{"formula": "Al₂GaAs₃", "case": "slab model of the (100) surface, film thickness ~10 Å, {110}-oriented with respect to the parent cubic axes, P in place of the outermost As", "xc": "PBE", "mean nearest-neighbour (NN) spacing [Å]": 2.417, "out-of-plane distance between the outermost atoms [Å]": 8.260, "substituent–host NN distance in the slab [Å]": 2.372}
{"formula": "Ag₂Mg", "sg": "Cmcm, No. 63", "case": "(001) surface plane, 9.5 Å slab", "xc": "PBEsol", "mean nearest-neighbour (NN) spacing [Å]": 2.823, "vertical distance between the film's topmost and bottommost nuclei [Å]": 7.370, "closest atom–atom distance [Å]": 2.816}
{"formula": "VSSe", "sg": "P6₃mc, No. 186", "case": "nanosheet, thickness of 2 layers", "xc": "PBE+D3(BJ)", "mean nearest-neighbour (NN) spacing [Å]": 2.380, "out-of-plane distance between the outermost atoms [Å]": 9.003, "mean interlayer d-spacing [Å]": 5.939}
{"formula": "ZrO₂", "sg": "Pca2₁, No. 29", "case": "(100) surface plane, 7.9 Å slab", "xc": "PBEsol", "remark": "doubtful: the cells may differ in a second way, such as a distortion that only some of them made, so their differences needn't come from the stated change", "mean nearest-neighbour (NN) spacing [Å]": 2.013, "closest atom–atom distance [Å]": 2.007}
{"formula": "Ga₂In₃As₅", "sg": "Cm, No. 8", "case": "(112̄0) surface plane, 8.4 Å slab", "xc": "r2SCAN", "mean nearest-neighbour (NN) spacing [Å]": 2.514, "vertical distance between the film's topmost and bottommost nuclei [Å]": 7.122, "closest atom–atom distance [Å]": 2.427}
{"formula": "Nb₂TaCN₂", "sg": "Immm, No. 71", "case": "(010) surface plane, 6.6 Å slab", "xc": "LDA", "mean nearest-neighbour (NN) spacing [Å]": 2.109, "vertical distance between the film's topmost and bottommost nuclei [Å]": 4.579, "closest atom–atom distance [Å]": 2.041}
{"formula": "GaInAsSb", "sg": "P3m1, No. 156", "case": "(112̄0) surface plane, 6.4 Å slab", "xc": "PBEsol", "mean nearest-neighbour (NN) spacing [Å]": 2.561, "vertical distance between the film's topmost and bottommost nuclei [Å]": 5.126, "closest atom–atom distance [Å]": 2.445}
{"formula": "Pt₃Te₂", "sg": "I4/mmm, No. 139", "case": "nanosheet, 1L", "xc": "PBE+D3(BJ)", "mean nearest-neighbour (NN) spacing [Å]": 2.645, "out-of-plane distance between the outermost atoms [Å]": 5.171, "length of lattice vector a [Å]": 3.551}
{"formula": "Bi₂Li", "sg": "Cmcm, No. 63", "case": "(010) surface plane, 15.3 Å slab", "xc": "PBEsol", "mean nearest-neighbour (NN) spacing [Å]": 3.128, "vertical distance between the film's topmost and bottommost nuclei [Å]": 13.06, "closest atom–atom distance [Å]": 3.094}
{"formula": "SnO", "sg": "Pmn2₁, No. 31", "case": "nanosheet, 1L", "xc": "rev-vdW-DF2", "mean nearest-neighbour (NN) spacing [Å]": 2.144, "out-of-plane distance between the outermost atoms [Å]": 2.686, "length of lattice vector a [Å]": 3.385, "lattice parameter b [Å]": 3.844}
{"formula": "WSiC2", "sg": "R3m", "case": "(11-20) surface, 7.7 Å film", "xc": "PBEsol", "mean nearest-neighbour (NN) spacing [Å]": 1.890, "vertical distance between the film's topmost and bottommost nuclei [Å]": 6.504, "closest atom–atom distance [Å]": 1.805}
{"formula": "NbTaN₂", "sg": "P6̄m2, No. 187", "case": "(112̄0) surface plane, 7.4 Å slab", "xc": "PBE", "mean nearest-neighbour (NN) spacing [Å]": 2.147, "vertical distance between the film's topmost and bottommost nuclei [Å]": 5.740, "closest atom–atom distance [Å]": 2.049}
{"formula": "Ge₄S₂SeTe", "sg": "Pm, No. 6", "case": "nanosheet, thickness of 2 layers", "xc": "rev-vdW-DF2", "mean nearest-neighbour (NN) spacing [Å]": 2.522, "out-of-plane distance between the outermost atoms [Å]": 19.82, "mean interlayer d-spacing [Å]": 11.28}
{"formula": "L10 CuAu", "case": "(110) surface plane, 16.0 Å slab", "xc": "PBEsol", "mean nearest-neighbour (NN) spacing [Å]": 2.667, "vertical distance between the film's topmost and bottommost nuclei [Å]": 14.10, "closest atom–atom distance [Å]": 2.637}
{"formula": "Pd2GeSi", "sg": "Pmn21", "case": "(100) surface, 5.2 Å film", "xc": "PBE", "mean nearest-neighbour (NN) spacing [Å]": 2.436, "vertical distance between the film's topmost and bottommost nuclei [Å]": 3.342, "closest atom–atom distance [Å]": 2.391}
{"formula": "ScPO4", "sg": "I-4", "case": "(100) surface, 14.3 Å film", "xc": "PBE", "mean nearest-neighbour (NN) spacing [Å]": 1.606, "vertical distance between the film's topmost and bottommost nuclei [Å]": 13.86, "closest atom–atom distance [Å]": 1.476}
{"formula": "Al₂Ti₂CN", "sg": "Imm2, No. 44", "case": "(010) surface plane, 8.3 Å slab", "xc": "PBEsol", "mean nearest-neighbour (NN) spacing [Å]": 2.017, "vertical distance between the film's topmost and bottommost nuclei [Å]": 6.453, "closest atom–atom distance [Å]": 1.962}
{"formula": "Al₄Ni₃", "sg": "C2/m, No. 12", "case": "(001) surface plane, 13.7 Å slab", "xc": "PBE", "mean nearest-neighbour (NN) spacing [Å]": 2.402, "vertical distance between the film's topmost and bottommost nuclei [Å]": 12.05, "closest atom–atom distance [Å]": 2.353}
{"formula": "Ni₃Fe₂", "sg": "C2/m, No. 12", "case": "(100) surface plane, 3.6 Å slab", "xc": "PBEsol", "mean nearest-neighbour (NN) spacing [Å]": 2.393, "vertical distance between the film's topmost and bottommost nuclei [Å]": 2.235, "closest atom–atom distance [Å]": 2.379}
{"formula": "CuBiSCl2", "sg": "Cmcm", "case": "(100) surface, 8.0 Å film", "xc": "PBE", "mean nearest-neighbour (NN) spacing [Å]": 2.504, "vertical distance between the film's topmost and bottommost nuclei [Å]": 6.765, "closest atom–atom distance [Å]": 2.247}
{"formula": "PdP₂", "sg": "C2/c, No. 15", "case": "(001) surface plane, 12.4 Å slab", "xc": "PBEsol", "mean nearest-neighbour (NN) spacing [Å]": 2.236, "vertical distance between the film's topmost and bottommost nuclei [Å]": 11.16, "closest atom–atom distance [Å]": 2.177}
{"formula": "GeSiO4", "sg": "Pmn21", "case": "(100) surface, 8.3 Å film", "xc": "PBEsol", "mean nearest-neighbour (NN) spacing [Å]": 1.752, "vertical distance between the film's topmost and bottommost nuclei [Å]": 7.539, "closest atom–atom distance [Å]": 1.658}
{"formula": "In₂Ni₃Sb₂", "case": "slab model of the (001) surface, approximately 10 Å thick, indexed in the ordered unit cell, with Au on the outermost Ni sites", "xc": "PBE", "mean nearest-neighbour (NN) spacing [Å]": 2.639, "out-of-plane distance between the outermost atoms [Å]": 8.687, "substituent–host NN distance in the slab [Å]": 2.713}
{"formula": "Ag", "case": "(111) surface plane, 7.0 Å slab", "xc": "PBEsol", "mean nearest-neighbour (NN) spacing [Å]": 2.853, "vertical distance between the film's topmost and bottommost nuclei [Å]": 4.649, "closest atom–atom distance [Å]": 2.853}
{"formula": "Nb₄TaN₅", "sg": "I4/m, No. 87", "case": "(001) surface plane, 8.7 Å slab", "xc": "PBEsol", "mean nearest-neighbour (NN) spacing [Å]": 2.135, "vertical distance between the film's topmost and bottommost nuclei [Å]": 6.931, "closest atom–atom distance [Å]": 2.039}
{"formula": "MnP-type NiGe", "case": "(100) surface plane, 5.3 Å slab", "xc": "PBEsol", "mean nearest-neighbour (NN) spacing [Å]": 2.328, "vertical distance between the film's topmost and bottommost nuclei [Å]": 4.746, "closest atom–atom distance [Å]": 2.293}
{"formula": "FeCo", "sg": "Cmmm, No. 65", "case": "(100) surface plane, 9.9 Å slab", "xc": "PBE", "mean nearest-neighbour (NN) spacing [Å]": 2.412, "vertical distance between the film's topmost and bottommost nuclei [Å]": 8.444, "closest atom–atom distance [Å]": 2.376}
{"formula": "SbVS4", "sg": "P2/m", "case": "sheet, 2 layers", "xc": "PBE+D3(BJ)", "remark": "doubtful", "mean nearest-neighbour (NN) spacing [Å]": 2.383, "out-of-plane distance between the outermost atoms [Å]": 8.377, "mean interlayer d-spacing [Å]": 5.469}
{"formula": "BiIn", "sg": "P6₃/mmc, No. 194", "case": "(101̄0) surface plane, 7.2 Å slab", "xc": "PBEsol", "mean nearest-neighbour (NN) spacing [Å]": 3.095, "vertical distance between the film's topmost and bottommost nuclei [Å]": 5.654, "closest atom–atom distance [Å]": 3.075}
{"formula": "BP", "case": "(10-10) film, about 8 Å thick, with Al for the outermost B", "xc": "PBEsol", "mean nearest-neighbour (NN) spacing [Å]": 2.017, "out-of-plane distance between the outermost atoms [Å]": 7.646, "substituent–host NN distance in the slab [Å]": 2.386}
{"formula": "cuprite-type Ag₂O", "case": "(111) surface plane, 8.2 Å slab", "xc": "PBEsol", "mean nearest-neighbour (NN) spacing [Å]": 2.045, "vertical distance between the film's topmost and bottommost nuclei [Å]": 6.724, "closest atom–atom distance [Å]": 2.017}
{"formula": "NbTaHfC₃", "sg": "Imm2, No. 44", "case": "(010) surface plane, 9.0 Å slab", "xc": "r2SCAN", "mean nearest-neighbour (NN) spacing [Å]": 2.168, "vertical distance between the film's topmost and bottommost nuclei [Å]": 6.822, "closest atom–atom distance [Å]": 2.057}